DFT results

* LaAsO3 (space group P21/m): MACE-MPA-0 (machine-learned potential) ΔHf -2.60 eV atom⁻¹
* Ga4NAs3 (space group Cmmm), at 4 GPa: PBE mean atomic volume 16.5 A^3/atom
* 2H-GaP: GFN1-xTB (tight binding) G_VRH 37.83 GPa, Young's modulus (Voigt–Reuss–Hill average) 96.00 GPa, elastic constant C11 124.2 GPa, elastic constant C12 48.29 GPa, elastic constant C13 32.81 GPa, elastic constant C33 146.5 GPa [experimental value: GaP (F-43m): shear modulus 56.5 GPa, Young's modulus 140 GPa]
* SrSnBr4 (space group P4/nmm), at 3 GPa: rVV10 orientationally averaged effective hole mass (harmonic average) 0.891 m₀
* Co2Ag2AlAs (space group P3m1): rSCAN (remark: doubtful: it includes the strain energy of another functional's geometry) ΔHf 0.13 eV atom⁻¹
* RuCo (space group P3m1), +2% biaxial strain parallel to (0001), zero out-of-plane strain: MACE-MPA-0 (machine-learned potential) E_strain 17.97 meV per atom, mean in-plane stress σ∥ (positive = tensile) 11.03 GPa
* Ru2Co2PdNi3 (space group Pmm2): PBEsol mean atomic volume 11.7 A^3/atom
* MgCd2CoO4 (space group R3m): PBEsol (remark: not the ground state) ΔHf -1.28 eV atom⁻¹
* WSeS, sheet: PBEsol (remark: doubtful) VBM depth below vacuum 5.11 eV
* In5AlN6 (space group P3m1): PBE mean atomic volume 15.2 A^3/atom
* half-Heusler CoMnSb: PBE net magnetic moment μ 1.01 μ_B/atom [experimental value: saturation moment per atom 1.33 μB (C1b)]
* In4Se3S, sheet: PBE (remark: doubtful) VBM depth below vacuum 5.98 eV